Within PBE, Y₂Sc₂InN₅ (space group C2/m, #12) is found to have an average volume per atom of 13 A^3/atom.
Within LDA, Ti₃V₂Si₃ (space group P6₃/mcm, #193) is found to have a density of states N(E) averaged over approximately E_F ± 0.4 eV of 0.671 states/eV per atom.